Calculated properties

When Mg3InN3 in P63/mmc is calculated with WC, the calculated energy gap is 0.15 eV.
When Sr3Ca3Pb10 in C2 is calculated with DFT-HSE06, the calculated energy gap is 0.00 eV.
When Na3ReO4 in Imm2 is calculated with HSEsol, the calculated energy gap is 3.13 eV.
When SiO2 in Ia-3d (+1.5% biaxial strain in the (111) plane) is calculated with DD-PBE0, the calculated energy gap is 10.58 eV. Experimentally, unstrained SiO2 (phase not stated) has a band gap of 9.0 eV (indirect).
When Mg3HgZnS5 in R3m is calculated with GW (G0W0@r2SCAN), the calculated energy gap is 2.45 eV.
When CoRuCuAl2 in P4mm (+1.8% shear strain between [001] and [100]) is calculated with HSE03, the calculated energy gap is 0.00 eV.
When LaPbHfAs3 in P21/m is calculated with DFT-HSE06, the calculated energy gap is 0.00 eV.
When VReSe3Te in Pm is calculated with TASK, the calculated energy gap is 0.00 eV.
We ran DFT-HSE06 on VNi7 in P-6m2 and found that its calculated energy gap is 0.00 eV.
We ran GW (G0W0@r2SCAN) on MgTiCl6 in R-3 and found that its calculated energy gap is 4.13 eV.
We ran DFT-r2SCAN on Ni6N in P-31m and found that its calculated energy gap is 0.00 eV.
When orthorhombic yttrium orthochromite (uniaxially strained by +0.8% along [100]) is calculated with DFT-r2SCAN (remark: not the ground state), the calculated energy gap is 1.99 eV.